Formula  Space group  System  Method  Remark  Result
layered perovskite La2Ti2O7  P2_1, No. 4  substitutional Ho on the La site (Ho_La), Wyck. 2a, frac. coords. 0.28 0.1 0.61  DFT-HSE06  -  ZPL for capture of a valence-band hole (initial charge state -1) 4.07 eV; relaxation energy for hole capture in charge state -1 0.96 eV; mean phonon energy Eph for capture of a hole by the -1 charge state 79 meV; lower limit of the Huang-Rhys parameter for hole capture at q = -1 12.2; classical barrier for nonradiative hole capture in charge state -1 2.51 eV; emission peak energy for radiative hole capture in charge state -1 3.11 eV
SrLaAsSe  R3m, No. 160  La vacancy (V_La)  r2SCAN+rVV10 with HSE06 band edges  -  zero-phonon energy for electron capture at a centre of charge -2 0.69 eV; reorganisation energy λ for electron capture by a centre of charge -2 0.27 eV; average vibrational quantum for electron capture by a centre of charge -2 18 meV; lower bound on the HR factor for electron capture at charge -2 14.8; classical energy barrier to non-radiative electron capture by the defect in charge state -2 0.16 eV; photoluminescence peak energy for radiative recombination of a conduction-band electron with the defect in charge state -2 0.42 eV
chalcopyrite CuAlS2  I-42d, No. 122  S vacancy (V_S)  r2SCAN with HSE06 band edges  -  ZPL for capture of a valence-band hole (initial charge state -1) 2.23 eV; relaxation energy for hole capture in charge state -1 0.31 eV; mean phonon energy Eph for capture of a hole by the -1 charge state 31 meV; lower limit of the Huang-Rhys parameter for hole capture at q = -1 10.2; classical barrier for nonradiative hole capture in charge state -1 2.91 eV; emission peak energy for radiative hole capture in charge state -1 1.91 eV
Cd2Sn2AsP3  C2, No. 5  substitutional O on the P site (O_P), Wyckoff position 2b at (0, 0.75, 0.5)  r2SCAN+rVV10 with HSE06 band edges  further charges may be stable  ZPL for capture of a valence-band hole (initial charge state -1) 0.67 eV; relaxation energy for hole capture in charge state -1 0.26 eV; mean phonon energy Eph for capture of a hole by the -1 charge state 20 meV; classical barrier for nonradiative hole capture in charge state -1 0.16 eV; emission peak energy for radiative hole capture in charge state -1 0.41 eV; PL FWHM (300 K, hole capture, initial charge -1) 0.28 eV
β-TaON  P21/c  O vacancy  DD-RSH-CAM  further charges may be stable  ZPL for capture of a valence-band hole (initial charge state +1) 2.44 eV; relaxation energy for hole capture in charge state +1 0.63 eV; mean phonon energy Eph for capture of a hole by the +1 charge state 53 meV; lower limit of the Huang-Rhys parameter for hole capture at q = +1 11.8; classical barrier for nonradiative hole capture in charge state +1 1.30 eV; emission peak energy for radiative hole capture in charge state +1 1.81 eV
SrAs2O6  P-31m, No. 162  H interstitial (H_i)  r2SCAN with HSE06 band edges  -  ZPL for capture of a valence-band hole (initial charge state -1) 4.45 eV; relaxation energy for hole capture in charge state -1 1.41 eV; emission peak energy for radiative hole capture in charge state -1 3.05 eV; PL FWHM (300 K, hole capture, initial charge -1) 0.75 eV
NASICON-type RbSn2(PO4)3  -  Rb vacancy (V_Rb), Wyck. 3a, frac. coords. 0 0 0  r2SCAN with HSE06 band edges  further charges may be stable  zero-phonon energy for electron capture at a centre of charge 0 4.14 eV; reorganisation energy λ for electron capture by a centre of charge 0 1.43 eV; average vibrational quantum for electron capture by a centre of charge 0 82 meV; lower bound on the HR factor for electron capture at charge 0 17.5; classical energy barrier to non-radiative electron capture by the defect in charge state 0 1.27 eV; photoluminescence peak energy for radiative recombination of a conduction-band electron with the defect in charge state 0 2.70 eV
α-quartz SiO2  P3221  Zn on Si's site  DD-RSH-CAM  -  zero-phonon energy for electron capture at a centre of charge -1 5.42 eV; reorganisation energy λ for electron capture by a centre of charge -1 1.71 eV; average vibrational quantum for electron capture by a centre of charge -1 92 meV; lower bound on the HR factor for electron capture at charge -1 18.5; classical energy barrier to non-radiative electron capture by the defect in charge state -1 2.01 eV; photoluminescence peak energy for radiative recombination of a conduction-band electron with the defect in charge state -1 3.71 eV